Computed values

PBE+D3(BJ) run on BiSbS3 (Cm), sheet, 1 layer finished: cleavage energy = 0.35 J/m2
DFT (PBE) run on WSeTe, neutral W-on-Te antisite in a sheet, 36-atom cell (remark: doubtful) finished: work function = 4.23 eV
DFT (PBEsol) run on thorium diantimonide (ThSb2) (P4/nmm), (100) facet, 4.4 Å slab finished: work function = 4.88 eV
PBE+D3(BJ) run on ordered Sn0.5Ge0.5S2 (P2/m) finished: volume = 20.9 Å³/atom
PET-OMat-S+D3(BJ) (machine-learned potential) run on MgS6Zn5 (Cm), neutral sulfur monovacancy (VS) (site 1 of 6), 36-atom cell, chemical potentials of the pure elements finished: formation energy = 3.94 eV
GFN1-xTB (tight binding) run on Ga5In2P7 (Imm2) finished: bulk modulus = 71 GPa
optB88-vdW run on M'-yttrium tantalate, neutral yttrium-on-tantalum antisite defect (YTa), 24-atom cell, chemical potentials of the pure elements (remark: doubtful: it includes the strain energy of another functional's geometry) finished: formation energy = 3.96 eV
DFT (PBEsol) run on VMoN2 (P-3m1), neutral H interstitial, 36-atom cell finished: largest shift of a host atom = 0.058 Å
DFT (PBE) run on ordered In0.8Al0.2P (Imm2) finished: lattice constant a = 4.145 Å, lattice constant b = 20.74 Å, lattice constant c = 5.860 Å, density = 4.227 g/cm³, mean distance to the nearest neighbour = 2.498 Å, shortest distance between two atoms = 2.386 Å
EAM (force field) run on 2H AlCu3 martensite(001), 4.6 Å slab finished: surface energy = 1.41 J/m2
DFT (PBEsol) run on CoSiV (Pnma) finished: density of states within about 0.4 eV of the Fermi level = 0.741 states/eV per atom
rSCAN run on S2Sb4SeTe3 (Cm) (remark: doubtful: it includes the strain energy of another functional's geometry) finished: formation energy = 0.08 eV/atom
DFT (PBEsol) run on B2 HgLi(110), 9.2 Å slab finished: density of states within about 0.2 eV of the Fermi level = 0.374 states/eV per atom
DFT (PBE) run on ordered Sn0.5Si0.5(100) (Pmma), slab thickness 8.5 Å, H-passivated finished: density of states within about 0.2 eV of the Fermi level = 0.044 states/eV per atom
DFT (PBEsol) run on IK3Mo2O7 (P63/mmc), niobium atom occupying a molybdenum lattice site (NbMo), substituted fraction x = 1/4 finished: net spin moment of the cell = 1 μB, largest spin moment on one atom = 0.340 μB
PBE+D3(BJ) run on HfS8Sn2Ta (P2/m), nanosheet, 1-layer slab finished: cleavage energy = 0.37 J/m2